Calculated properties

With r²SCAN, we obtain for CuLi<sub>2</sub>AsS<sub>4</sub> [I-4] a cell volume per atom of 19.6 Å³ per atom.
Calculations on BiLi<sub>5</sub>O [Pna2<sub>1</sub>] with r²SCAN+rVV10 yield a cell volume per atom of 15.1 Å³ per atom.
With r²SCAN+rVV10, we obtain for PbGeI<sub>3</sub> [P-3m1] a cell volume per atom of 39.0 Å³ per atom.
Calculations on Mn<sub>4</sub>ZnO<sub>5</sub> [I4/m] with r²SCAN+U yield a cell volume per atom of 10.7 Å³ per atom.
With r²SCAN+rVV10, we obtain for InPtS<sub>4</sub> [P3] a cell volume per atom of 22.6 Å³ per atom.
With r²SCAN, we obtain for barium manganese arsenide [I4/mmm] a cell volume per atom of 23.4 Å³ per atom.
With r²SCAN+rVV10, we obtain for Cr<sub>3</sub>CaK<sub>4</sub>F<sub>12</sub> [R-3] a cell volume per atom of 14.8 Å³ per atom.
With r²SCAN, we obtain for CdCo2S3 [Cc] a cell volume per atom of 20.2 Å³ per atom.
With r²SCAN, we obtain for Cr<sub>2</sub>V<sub>2</sub>Si [R-3m] a cell volume per atom of 12.6 Å³ per atom.
Calculations on Rh<sub>7</sub>NiS<sub>12</sub> [P1] with r²SCAN yield a cell volume per atom of 15.6 Å³ per atom.
Calculations on WTiN<sub>3</sub> [Imm2] with r²SCAN yield a cell volume per atom of 10.9 Å³ per atom.
Calculations on Zn<sub>2</sub>OS [I-42d] with r²SCAN yield a cell volume per atom of 15.2 Å³ per atom.